According to HSE06, SrLiIn4Pd2 (#71) has a density of electronic states g(E) within roughly 0.2 eV on either side of the Fermi level of 0.332 states/eV per atom.

According to SCAN, ZnAgAl2 (#123) has a density of electronic states g(E) within roughly 0.2 eV on either side of the Fermi level of 0.317 states/eV per atom.

At the r2SCAN level, dicalcium cuprate (#71) (at the lattice parameters of Sr2CuO3) shows a density of electronic states g(E) within roughly 0.2 eV on either side of the Fermi level of 0.127 states/eV per atom.

At the AM05 level, TiRh2Zn (#225) shows a density of electronic states g(E) within roughly 0.2 eV on either side of the Fermi level of 0.154 states/eV per atom and an average v_F of 4.569 10⁵ m/s.